r2SCAN+rVV10//rev-vdW-DF2 run on the reaction TiCpCl3* → TiCl3* + (Cp)* on Al-terminated γ-TiAl(110) precovered with 7.3 CH3 per nm², 1.37 nm² cell (remark: the same calculation in rev-vdW-DF2 missed its lab check on clean surfaces' barriers; the surface itself rearranges; the energy of spin polarization is rev-vdW-DF2's; the layer rearranges into a lower form than its reference; the saddle has no imaginary mode on a rigid slab; the program warned about an electronic state; counts from the reactant's rearranged layer; a lower path may have been missed; DFT didn't follow the whole path; the slab's lower magnetic state isn't used) finished: transition-state energy relative to the adsorbed reactant = 1.80 eV
r2SCAN+rVV10//rev-vdW-DF2 run on hydrogen transfer to the surface (CH3CH(CH2)CH3* → CH3C(CH2)CH3* + H*) on θ-CuAl2(001) with Al termination and an initial N adatom density of 8.2 nm⁻², slab area 1.46 × 10⁻¹⁴ cm² per cell (remark: the same calculation in rev-vdW-DF2 missed its lab check on clean surfaces' barriers; the surface itself rearranges; the layer rearranges into a higher form than its reference, and a lower one may exist; the layer has a lower arrangement that the search missed; the search may have missed a lower arrangement of the layer; may include a further rebuilding of the surface) finished: transition-state energy relative to the adsorbed reactant = 0.89 eV
optB88-vdW//rev-vdW-DF2 run on the reaction CH3OH* → CH3* + OH* on Ru(0001) precovered with 11.8 O per nm², 1.02 nm² cell (remark: the same calculation in rev-vdW-DF2 missed its lab check on clean surfaces' barriers; the barrier may be too high, as the path starts above the reactants' lowest state) finished: transition-state energy relative to the adsorbed reactant = 2.26 eV, reverse activation energy relative to the separately adsorbed products = 1.79 eV, energy of the activated complex relative to the reactant in the gas phase = 1.45 eV, TS energy shift, covered minus clean surface, gas-referenced = 0.57 eV
r2SCAN+rVV10//rev-vdW-DF2 run on dissociation of SiOC(CH3)(CHC(CH3)(O))* into acac* and Si* on Ir(100), acac: acetylacetonate (remark: the same calculation in rev-vdW-DF2 missed its lab check; the barrier may be too low, as DFT didn't follow the whole path) finished: transition-state energy relative to the adsorbed reactant = 0.57 eV
RPBE//rev-vdW-DF2 run on AlH(N(CH3)2)(a) → Al(N(CH3)2)(a) + H(a) over Al-terminated NiAl(100) finished: transition-state energy relative to the adsorbed reactant = 0.32 eV
r2SCAN+rVV10//rev-vdW-DF2 run on the reaction NH3* → NH2* + H* on Rh(111) precovered with 9.9 CO per nm², 1.01 nm² cell (remark: the same calculation in rev-vdW-DF2 missed its lab check on clean surfaces' barriers; the slab's lower magnetic state isn't used) finished: transition-state energy relative to the adsorbed reactant = 2.09 eV, reverse activation energy relative to the separately adsorbed products = 1.06 eV, energy of the activated complex relative to the reactant in the gas phase = 0.32 eV, TS energy shift, covered minus clean surface, gas-referenced = 0.20 eV
r2SCAN+rVV10//rev-vdW-DF2 run on CH2NH2* → CH2* + NH2* step on the Ni/Si-terminated NiSi(010) slab (bulk axes ordered b < a < c) (remark: the same calculation in rev-vdW-DF2 missed its lab check) finished: transition-state energy relative to the adsorbed reactant = 1.30 eV
r2SCAN+rVV10//rev-vdW-DF2 run on the reaction Si3H8* → SiH3SiHSiH3* + H* on Si-terminated CoSi2(111) precovered with 3.4 acac per nm², 1.49 nm² cell, acac: acetylacetonate (remark: the same calculation in rev-vdW-DF2 missed its lab check on clean surfaces' barriers; the layer has a lower arrangement that the search missed; the barrier may be too high, as the path starts above the reactants' lowest state; the surface itself rearranges; the layer rearranges into a higher form than its reference, and a lower one may exist; the barrier may be too low, as DFT didn't follow the whole path; the top lies below the separated reactants or products) finished: transition-state energy relative to the adsorbed reactant = -0.10 eV, energy of the activated complex relative to the reactant in the gas phase = -0.44 eV
RPBE//rev-vdW-DF2 run on the reaction SiH2I2* → SiHI2* + H* on Si-terminated IrSi(011) (axes b < a < c) precovered with 19.1 Ir per nm², 1.57 nm² cell (remark: it may split as it lands; the saddle has no imaginary mode on a rigid slab; the surface itself rearranges) finished: transition-state energy relative to the adsorbed reactant = 0.26 eV
RPBE//rev-vdW-DF2 run on the reaction cyclo[CCHCHCHCHCH]* → CHCHCHCHCHC* on Co(0001) finished: transition-state energy relative to the adsorbed reactant = 0.76 eV
rev-vdW-DF2 run on reaction Co(CH3CH(CH3)NCHCNCH(CH3)CH3)* → Co* + CH3CH(CH3)NCHCNCH(CH3)CH3* on Co/Si-terminated CoSi(100) precovered with 12.8 Si per nm², slab area 1.56 × 10⁻¹⁴ cm² per cell (remark: this method missed its lab check on clean surfaces' barriers; the surface itself rearranges; the path may rise further; only an estimate, as no saddle converged) finished: transition-state energy relative to the adsorbed reactant = 1.09 eV
rev-vdW-DF2 run on Mo((CH3)3CN)2Cl2* → Mo(CH3C(CH2)(CH3)N)((CH3)3CN)Cl2* + H* on Mo(110) with 14.3 Zn nm⁻² preadsorbed, slab area 1.75 × 10⁻¹⁴ cm² per cell (remark: this method missed its lab check on clean surfaces' barriers; an adsorbed state may be short-lived) finished: transition-state energy relative to the adsorbed reactant = 1.73 eV
optB88-vdW//rev-vdW-DF2 run on reaction Al(CH3)2(Cp)* → Al(CH3)2* + (Cp)* on Al-terminated RuAl(100) (remark: the same calculation in rev-vdW-DF2 missed its lab check; an adsorbate's ring lies on the surface, and has nearly left its metal) finished: transition-state energy relative to the adsorbed reactant = 0.21 eV
RPBE//rev-vdW-DF2 run on elementary step SiHF2* → SiF2* + H* on the Si-terminated (210) surface of HfSi (cell with b < c < a) finished: transition-state energy relative to the adsorbed reactant = 0.30 eV
rev-vdW-DF2 run on TaI* → Ta* + I* step on Al-terminated Al3Ta(110) carrying a preadsorbed aluminum density of 17.2 per nm², slab area 1.4 × 10⁻¹⁴ cm² per cell (remark: this method missed its lab check on clean surfaces' barriers; the surface itself rearranges; an adsorbed state may be short-lived; the barrier may be far too high, as the path may not begin at the reactant's lowest pose; only an estimate, as no saddle converged; the top lies below the separated reactants or products) finished: transition-state energy relative to the adsorbed reactant = 0.54 eV, reverse activation energy relative to the separately adsorbed products = -0.22 eV
r2SCAN+rVV10//rev-vdW-DF2 run on SiH3CH3(ads) → CH3(ads) + SiH3(ads) on Si-terminated MoSi2(112) (tetragonal phase) precovered with 2.4×10¹⁴ (CH3)3CN per cm², slab area 1.65 × 10⁻¹⁴ cm² per cell (remark: the same calculation in rev-vdW-DF2 missed its lab check on clean surfaces' barriers; a structure isn't fully relaxed; the barrier may be too low, as DFT didn't follow the whole path) finished: transition-state energy relative to the adsorbed reactant = 1.85 eV, reverse activation energy relative to the separately adsorbed products = 2.46 eV, energy of the activated complex relative to the reactant in the gas phase = 1.56 eV
rev-vdW-DF2 run on the reaction CH2CH* → CH2* + CH* on Al/Cu-terminated η2-CuAl(001) (axes b < c < a) (remark: this method missed its lab check) finished: transition-state energy relative to the adsorbed reactant = 1.69 eV
optB88-vdW//rev-vdW-DF2 run on bond cleavage in SiHCl3* giving SiHCl2* + Cl* on Si-terminated C54-TiSi2(111) after preadsorption of 13.2 F atoms nm⁻², slab area 1.36 × 10⁻¹⁴ cm² per cell (remark: the same calculation in rev-vdW-DF2 missed its lab check on clean surfaces' barriers; the surface itself rearranges; the layer rearranges into a lower form than its reference; counts from the reactant's rearranged layer; the search may have missed a lower arrangement of the layer; may include a further rebuilding of the surface; the layer is metastable; further bonds break past the saddle) finished: transition-state energy relative to the adsorbed reactant = 2.65 eV
rev-vdW-DF2 run on dissociation of adsorbed Si3H8 into SiH3SiH2SiH2* and H* on Si-terminated NiSi2(111) bearing 5.2 CH2CHCH2 per nm², slab area 1.15 × 10⁻¹⁴ cm² per cell (remark: this method missed its lab check on clean surfaces' barriers; the surface itself rearranges; the layer has a lower arrangement that the search missed; the search may have missed a lower arrangement of the layer; the barrier may be too low, as DFT didn't follow the whole path) finished: transition-state energy relative to the adsorbed reactant = 1.95 eV, reverse activation energy relative to the separately adsorbed products = 2.10 eV
r2SCAN+rVV10//rev-vdW-DF2 run on the reaction Mo(CH3NCH2)(N(CH3)2)* → Mo(N(CH3)2)* + CH3NCH2* on Si-terminated Mo5Si3(110) (remark: the same calculation in rev-vdW-DF2 missed its lab check) finished: transition-state energy relative to the adsorbed reactant = 1.04 eV
r2SCAN+rVV10//rev-vdW-DF2 run on CH–N bond-breaking step HCN* → CH* + N* on Al-terminated D023-ZrAl3(110) (remark: the same calculation in rev-vdW-DF2 missed its lab check) finished: transition-state energy relative to the adsorbed reactant = 0.58 eV, energy of the activated complex relative to the reactant in the gas phase = -1.32 eV